When Mg4SnTe5 [I4/mmm, no. 139] is calculated with DFT-HSE06, the formation energy is -0.8 eV/atom.